Computed values

TASK predicts that Ca3LaNP2 (Immm) (remark: doubtful) has a hole eff. mass (directional harmonic avg.) of 0.495 m_e. revTPSS gives CH3Cl (Cmc21) (remark: doubtful) a hole eff. mass (directional harmonic avg.) of 2.360 m_e. rev-vdW-DF2 gives Pb2SeBr2 (R-3m) (-2.4% uniaxial strain along [1-100]) a hole eff. mass (directional harmonic avg.) of 0.504 m_e, a strain energy of 1.936 meV atom⁻¹ and a uniaxial stress (tension positive) of -0.754 GPa. r2SCAN gives C14H4S12 (P-1) (remark: doubtful) a hole eff. mass (directional harmonic avg.) of 1.522 m_e. rev-vdW-DF2 gives SOI2 (P21/m) (remark: doubtful) a hole eff. mass (directional harmonic avg.) of 1.502 m_e. PBEsol predicts that BAl2N2As (P3m1) has a hole eff. mass (directional harmonic avg.) of 0.325 m_e and a median ħω of optical transitions of 6.401 eV. HSE06 predicts that Al3GaNPAs2 (Cm) (remark: doubtful) has a hole eff. mass (directional harmonic avg.) of 0.317 m_e. SCAN+rVV10 predicts that InSH (Pm) (+1% uniaxial strain along [001]) has a hole eff. mass (directional harmonic avg.) of 2.495 m_e. SCAN predicts that Sn2ZrPbO6 (P4mm) (at 2.5 GPa) has a hole eff. mass (directional harmonic avg.) of 0.756 m_e. MS-B86bl gives K2Ta2Se3S (P3m1) a hole eff. mass (directional harmonic avg.) of 0.579 m_e. PBEsol gives Sc2GeO5 (C2/c) (+2% uniaxial strain along [010], other dimensions held) (remark: doubtful) a hole eff. mass (directional harmonic avg.) of 2.763 m_e. rVV10 predicts that Sn6H16O4P2 (P-1) (+0.75% biaxial strain in the (100) plane) (remark: doubtful: it relaxed to a cell whose proportions differ from the given one's by over 8%) has a hole eff. mass (directional harmonic avg.) of 1.458 m_e, a strain energy of 0.173 meV atom⁻¹ and an average in-plane stress (tensile positive) of 0.262 GPa.